Computed values

crystal; system; theory; result
the transition state of the gas-phase ligand exchange GeH(CH2CH3)3 + Zn(C2H5)2 → Ge(CH2CH3)4 + ZnH(C2H5); singlet path; ωB97X-D3(BJ); "distance between the Ge and H atoms of the bond being broken 1.94 angstrom; Mayer bond order for the Ge-H bond being cleaved 0.25; distance between the Zn and C atoms of the bond being broken 2.13 angstrom; Mayer bond order for the Zn-C bond being cleaved 0.57; length of the forming Ge–C bond 2.50 angstrom; Ge–C Mayer bond order (forming bond) 0.36"
transition state for the gas-phase protolysis reaction GeH₂(NH₂)₂ + NH₃ → GeH(NH₂)₃ + H₂; singlet pathway; ωB97X-D3(BJ); "distance between the Ge and H atoms of the bond being broken 2.07 angstrom; Mayer bond order for the Ge-H bond being cleaved 0.39; distance between the H and N atoms of the bond being broken 1.20 angstrom; Mayer bond order for the H-N bond being cleaved 0.52; length of the forming Ge–N bond 1.97 angstrom; Ge–N Mayer bond order (forming bond) 0.68"